ScAgF4 (R-3m, no. 166), lattice parameters set to NaScF4 values
functional: r2SCAN
directionally averaged hole effective mass (harmonic mean): 3.180 m_0

hexagonal molybdenum phosphide, +3.6% (0001) biaxial strain, out-of-plane dimension fixed
functional: PET-MAD-S 1.6 (machine-learned potential)
ΔE vs. the undeformed cell: 46.89 meV per atom
average in-plane stress (tensile positive): 13.75 GPa

TaWS2Se2 (P-6m2, no. 187), [11-20], [0001] shear strain component = +2.25%
functional: PBE+D3(BJ)
average nearest-neighbor distance: 2.501 angstrom
min. S–1NN distance: 2.435 angstrom
distance from sulfur to the furthest atom in its first coordination sphere: 2.437 angstrom

SiGe (P-6m2, no. 187), under biaxial strain of -0.8% in the (0001) plane
functional: r2SCAN
theoretical E_gap: 0.50 eV
expt.: Si0.5Ge0.5 (alloy, amorphous): optical gap 1.43 eV (film, hydrogenated a-Si,Ge:H, about 50 at.% Ge, magnetron sputtered, Tauc plot)

Ni2SrAs2 (I4/mmm, no. 139)
functional: r2SCAN
mean density of states in a window of roughly ±0.2 eV centred on EF: 0.512 states/eV per atom

NiFeSi2 (Pmn2_1, no. 31), under biaxial strain of -3% in the (001) plane
functional: PBEsol
distance from silicon to the furthest atom in its first coordination sphere: 2.516 angstrom
out-of-plane strain ε⊥ for the (001) orientation: 2.667 %

Zn3Cd4MgO8 (Pm, no. 6), +2.4% [001] uniaxial strain, lateral dimensions fixed
functional: LDA
directionally averaged hole effective mass (harmonic mean): 0.241 m_0
ΔE vs. the undeformed cell: 4.337 meV per atom
uniaxial stress (tension positive): 4.329 GPa

NbRuO4 (Cmmm, no. 65), +2.4% (001) biaxial strain, out-of-plane dimension fixed
functional: PBE
total magnetic moment per atom: 0.18 Bohr magnetons per atom